Calculated properties

Ag₆InSi (P4/mmm, No. 123), +1% biaxial strain in the (001) plane by PBE -> D(E) averaged from about 0.2 eV below to about 0.2 eV above EF 0.305 states/eV per atom, strain energy 0.442 meV atom⁻¹, average in-plane stress (tensile positive) 0.434 GPa
HfSi3C4 (P3m1), at 20 GPa by r2SCAN (remark: doubtful) -> electron effective mass 0.79 m₀
SnMoTe4 (P21/m) by r2SCAN+rVV10 -> calculated Eg 0.0 eV
HfZr2TiO8 (P-4m2), at 16 GPa by PBE -> cell volume per atom 10 A^3/atom
molybdenum (Mo) (I4/mmm, No. 139) by LDA -> D(E) averaged from about 0.4 eV below to about 0.4 eV above EF 0.941 states/eV per atom
vanadium(III) oxybromide (VOBr), two-dimensional structure, +4% uniaxial strain along a shortest lattice vector by PBE -> lattice parameter a 3.579 angstrom, unit-cell parameter b 3.745 angstrom, mean nearest-neighbour distance 2.145 angstrom, z_max − z_min of the atomic positions 5.378 angstrom, minimum first-shell distance around V 1.949 angstrom, longest V–X distance (X = first-shell neighbor) 2.178 angstrom
PtNi₃Ge₄ (P4/mmm, No. 123) by PBEsol -> cell volume per atom 13 A^3/atom
tetragonal stannous oxide, +3% biaxial strain in the (001) plane by PBE+D3(BJ) -> lowest zone-centre optic mode frequency (negative when imaginary) 104.2 cm⁻¹
HfSnS4 (C2/m) by rev-vdW-DF2 (remark: doubtful) -> D(E) averaged from about 0.2 eV below to about 0.2 eV above EF 0.088 states/eV per atom
ordered Ti₀.₅Zr₀.₅O₂ (R-3m, No. 166), at 20 GPa by PBEsol -> orientationally averaged effective hole mass (harmonic average) 0.721 m₀
MnFeNi6 (P4/mmm) by SCAN -> magnetic moment 1.4 μ_B/atom
ScPb2NbO6 (P4/mmm), on the lattice of LuPb2NbO6 by r2SCAN -> mean nearest-neighbour distance 2.183 angstrom, average Sc-site bond length (6 nearest neighbors) 2.114 angstrom